DFT results

| Compound | Case | Method | Remark | log10 of the desorption rate constant in s⁻¹ at 200 °C | log10 of the desorption rate constant in s⁻¹ at 300 °C | log10 of the desorption rate constant in s⁻¹ at 400 °C |
|---|---|---|---|---|---|---|
| AlBr3 on the Al-terminated (110) surface of D0₂₃ ZrAl3 | - | detailed balance with unit sticking on rev-vdW-DF2 | this method missed its lab check on binding energies | -7.9 | -3.7 | -0.7 |
| CHCCHCO adsorbed on Al/Ru-terminated RuAl(110) | - | detailed balance with unit sticking on rev-vdW-DF2 | this method missed its lab check on binding energies | -25.6 | -17.7 | -12.1 |
| PtF6 on Pt(111) | - | detailed balance with unit sticking on RPBE//rev-vdW-DF2 | the same calculation in rev-vdW-DF2 missed its lab check on binding energies | -5.6 | -1.7 | 1.0 |
| Al(N(CH3)2)2(Me-amd) adsorbed on Al-terminated NiAl(100) | Me-amd: N,N'-dimethylacetamidinate | detailed balance with unit sticking on RPBE//rev-vdW-DF2 | the same calculation in rev-vdW-DF2 missed its lab check on binding energies | 7.2 | 10.0 | 11.9 |